First-principles data

GaAlSSe2 (Cc, no. 9), (010) surface plane, film thickness 17.2 Å by PBEsol+D3(BJ) → ionization energy 5.7 eV
IrNiCu2Al4 (Cmm2) by r²SCAN → lattice parameter a 5.145 angstrom, b-axis lattice constant 7.824 angstrom, c 5.145 angstrom
Cs2RbNa15As6 (P31m, no. 157) by r²SCAN (remark: doubtful: the gap is so narrow that the bands may be inverted) → electron effective mass 0.09 mₑ
K2Pd2CoS4 (Fmmm, no. 69) by PBEsol+SOC → net magnetization 0.1 μB/atom
HfRhPtZn (I-4m2, no. 119) by optB88-vdW → near-Fermi-level density of states (DOS, window half-width ≈ 0.4 eV) 0.297 states/eV per atom
CaY2Au3 (P4/mmm) by optB88-vdW → near-Fermi-level density of states (DOS, window half-width ≈ 0.2 eV) 0.684 states/eV per atom
Sr2Ca3IrPd (P-1, no. 2) by r²SCAN → E_f -0.4 eV/atom
ordered Cd0.2Zn0.8S (Imm2, no. 44), (100) surface plane, film thickness 5.8 Å by HSEsol → ionization energy 6.7 eV
In5PAsSb3 (Imm2) by PET-OMAD-S (machine-learned potential) → E_f -0.1 eV/atom
SrRh2B2 (Fddd, no. 70), (010) surface plane, film thickness 9.3 Å by r2SCAN+D3(BJ)-ATM → E_surf 1.8 J m⁻²
KMnCl3 (I4/mcm), Br substituting for Cl (2-fold site), 1 in 24 by LDA+U → net spin magnetic moment per cell 0.000 Bohr magnetons, maximum spin magnetic moment on a single atom 4.565 Bohr magnetons
LiC2HO2 (P-1, no. 2), (010) surface plane, film thickness 4.7 Å by GGA-PBEsol → E_surf 0.3 J m⁻²